Sn₂GeSi₇ (space group Imm2) was studied in WC (remark: doubtful: it includes the strain energy of another functional's geometry), where its enthalpy of formation equals 0.1 eV/atom. Within HSE06, AgPtSb (space group F4̄3m) is found to have an enthalpy of formation of -0.3 eV/atom. Rb₂KIrO₆ (space group Fm3̄m) was studied in HSE06, where its enthalpy of formation equals -0.8 eV/atom. Within SevenNet-l3i5 (machine-learned potential), ScInAl₂O₆ (space group P3̄m1) is found to have an enthalpy of formation of -2.8 eV/atom. Within PET-OMAD-S (machine-learned potential), Ga3BAsSb2P (space group Pm) is found to have an enthalpy of formation of 0.0 eV/atom. SnGeSb₂Te₅ (space group R3m) was studied in rVV10, where its enthalpy of formation equals -0.1 eV/atom. Within LAK, BaSrNi₂O₆ (space group Fm3̄m) (remark: doubtful: it includes the strain energy of another functional's geometry) is found to have an enthalpy of formation of -1.8 eV/atom. Within LDA, ScAlRu₂ (space group Fm3̄m) is found to have an enthalpy of formation of -0.6 eV/atom. Cs₃AgAuCl₂Br₃ (space group I4mm) was studied in r2SCAN, where its enthalpy of formation equals -1.4 eV/atom. ZrNi₂In (space group P6₃/mmc) was studied in HSE06, where its enthalpy of formation equals -0.4 eV/atom. MoPt₈ (space group I4/mmm) was studied in r²SCAN+SOC, where its enthalpy of formation equals -0.2 eV/atom. Within BEEF-vdW, Ag₂CdGeS₂Se₂ (space group Fmm2) is found to have an enthalpy of formation of -0.3 eV/atom. Within r2SCAN, B₂Al₂NAs₃ (space group C2) is found to have an enthalpy of formation of -0.3 eV/atom. GaAl3NAs3 (space group R3m) was studied in PBEsol, where its enthalpy of formation equals -0.3 eV/atom. In₄GaP₄As (space group Imm2) was studied in r2SCAN, where its enthalpy of formation equals -0.4 eV/atom. Within r2SCAN, InGaAl₂N₄ (space group Pmm2) is found to have an enthalpy of formation of -0.9 eV/atom.